formula & space group & functional & result \\
\hline
Na$_3$Mn(BO$_3$)(PO$_4$) & P2$_1$/m & r²SCAN+U shifted to the HSE06 gap & refractive index along the b axis at 589 nm 1.56; refractive index at 589 nm nearly normal to the bc plane 1.67; refractive index n for 589 nm light polarised at 7° to the c axis 1.78 \\
MgTa2Rh3Sb3 & Cc & r²SCAN shifted to the HSE06 gap & refractive index at 589 nm nearly normal to the bc plane 4.92; refractive index along the b axis at 589 nm 5.01; refractive index n for 589 nm light polarised at 9° to the c axis 5.18 \\